{"formula": "ordered Sn₀.₅Si₀.₅O₂", "sg": "Cmmm", "xc": "GGA-PBEsol", "static dielectric constant": 12.9}
{"formula": "CaSO4", "sg": "I41/a", "xc": "GGA-PBEsol", "static dielectric constant": 10.8, "observed": "CaSO4 (Cmcm): static permittivity = 5.6"}
{"formula": "CaPb₂S₃", "sg": "P3̄m1", "xc": "GGA-PBEsol", "remark": "doubtful", "static dielectric constant": 42.3}
{"formula": "wolframite InTaO₄", "case": "-2% [100] uniaxial strain", "xc": "GGA-PBEsol", "static dielectric constant": 17.7}
{"formula": "LaLuO₃", "sg": "P3m1", "case": "+1.5% [112̄0] uniaxial strain", "xc": "GGA-PBEsol", "static dielectric constant": 21.2, "observed": "unstrained LaLuO3 (perovskite, Pnma): static permittivity = 22 (single crystal)"}
{"formula": "ScAlO₃", "sg": "R3̄", "xc": "GGA-PBEsol", "static dielectric constant": 16.6}
{"formula": "4H-GeC", "case": "-4.5% [0001] uniaxial strain", "xc": "GGA-PBEsol", "static dielectric constant": 10.8}
{"formula": "ZrSn₂O₆", "sg": "P3̄1m", "xc": "GGA-PBEsol", "static dielectric constant": 18.8}